DFT results

a Nb5In2(100) slab in C2/m, monoclinic (9.9 Å thin film) was studied in r2SCAN, where its mean nearest-neighbour distance equals 2.795 Å, its geometric slab thickness excluding atomic radii equals 8.611 Å and its separation of the closest pair of atoms equals 2.695 Å.

Within HSE06, Sc8AgAu3Hg2Al2 in Cm, monoclinic is found to have a cell volume per atom of 20.2 Å³ per atom.

Within PBEsol, RhPdGa in I4mm, tetragonal is found to have a Debye temperature (elastic) of 355.6 K.

Within LAK, neutral H in an interstitial position in RbMnO6I in P312, trigonal (27-atom host supercell) is found to have a calculated largest spacing between adjacent energy levels near the Fermi level of 1.442 eV and a calculated E_LUMO − E_HOMO of 0.778 eV.

Within HSE12s, a CaLaAgTe3(001) slab in P2_1/m, monoclinic (9.5 Å thin film) (remark: doubtful: it includes the strain energy of another functional's geometry) is found to have a surface energy γ of 0.22 J/m2.

Within r²SCAN+rVV10, a CsInVCl6(11-20) slab in P312, trigonal (13.0 Å thin film) (remark: not the ground state) is found to have a maximum spin magnetic moment on a single atom of 2.564 μB.

Within GAM, TiAlIr2Co4 in Pmm2 is found to have a net magnetic moment μ of 0.74 μ_B/atom.

Within LDA, a (0001) film of Co3Pd (about 8 Å thick, with Ni for the outermost Pd) is found to have a DOS within ~0.2 eV of E_F of 0.831 states/eV per atom, a spin polarization around the Fermi energy of -62.49 % and a maximum spin magnetic moment on a single atom of 1.720 μB.

Ag2GeTe3 in Cmc21 was studied in PET-OMat-S (machine-learned potential), where its bulk modulus B_0 equals 39 GPa.

The (100) surface of Pd2GeSi in P21 (14.8 Å film) was studied in PBEsol, where its DOS within ~0.2 eV of E_F equals 0.349 states/eV per atom.

Within PBEsol, a neutral Ir vacancy in L12 ScIr3 (supercell of 32 atoms, under scandium-rich conditions) is found to have a defect formation energy of 1.46 eV.

Within HSE06, an americium oxychloride(100) slab in P4/nmm, tetragonal (7.9 Å thin film) (remark: doubtful) is found to have an electron affinity of 3.05 eV.

Within r2SCAN, a neutral O vacancy in La2Y4Sn3O2 in I4/mmm (33-atom cell) is found to have an average outward displacement of the defect's nearest neighbors of 0.065 Å and a largest displacement magnitude among host-lattice atoms of 0.070 Å.

Bi4SeTe5 in P2/m, monoclinic was studied in LDA (remark: doubtful), where its imaginary part of the refractive index at 589 nm equals 5.425.

A neutral Hf vacancy in HfZrTaSi6 in P2, monoclinic (36-atom supercell, referenced to the pure elements) was studied in r2SCAN, where its defect formation energy equals 4.47 eV.

Within LDA, a neutral K vacancy in K2TeI4 in I4/mmm, tetragonal (28-atom supercell, referenced to the pure elements) (remark: doubtful: it includes the strain energy of another functional's geometry) is found to have a defect formation energy of 3.36 eV.